Simulation summary

1L-SiH/1L-SbI$_{3}$ | r2SCAN+rVV10 with HSE06 band edges (remark: this method failed a lab check: barrier for holes) | hole barrier from SbI$_{3}$ into SiH -0.892 eV
ZrSSe on PtSSe | r2SCAN+rVV10 with HSE06 band edges (remark: this method failed a lab check: barrier for holes) | hole barrier from PtSSe into ZrSSe 0.255 eV
1L-CaI$_{2}$/1L-CdI$_{2}$ | r2SCAN+rVV10 with HSE06 band edges (remark: this method failed a lab check: barrier for holes) | hole barrier from CdI$_{2}$ into CaI$_{2}$ 0.424 eV
1L-PbI$_{2}$/1L-PtTe$_{2}$ | r2SCAN+rVV10 with HSE06 band edges (remark: this method failed a lab check: barrier for holes) | hole barrier from PtTe$_{2}$ into PbI$_{2}$ 2.24 eV
1L-PtTeS/1L-HfSeS | r2SCAN+rVV10 with HSE06 band edges (remark: this method failed a lab check: barrier for holes) | hole barrier from HfSeS into PtTeS 0.328 eV
1L-HfSeS/1L-MoO$_{3}$ | r2SCAN+rVV10 with HSE06 band edges (remark: unreliable, as it has next to no gap; this method failed a lab check: barrier for holes) | hole barrier from MoO$_{3}$ into HfSeS -2.45 eV
1L-W$_{0.75}$Mo$_{0.25}$Se$_{2}$/1L-WSe$_{2}$ | r2SCAN+rVV10 with HSE06 band edges (remark: this method failed a lab check: barrier for holes) | hole barrier from WSe2 into W0.75Mo0.25Se2 0.0899 eV
1L-YOI/1L-GeI$_{2}$ | r2SCAN+rVV10 with HSE06 band edges (remark: this method failed a lab check: barrier for holes) | hole barrier from GeI$_{2}$ into YOI 0.601 eV